1. tetragonal SmPdSb2 in P4/nmm: DFT-r2SCAN electron–phonon coupling constant λ 0.81, Σλ_ν/λ for the three lowest phonon branches (ν = 1–3) 35 %, T_c (superconducting, no 4f moments) 3.6 K, anisotropic superconducting T_c neglecting 4f magnetic moments 3.7 K, critical temperature T_c from McMillan's formula with 4f magnetism ignored 3.9 K, T_c (Allen-Dynes, no 4f moments) 4.0 K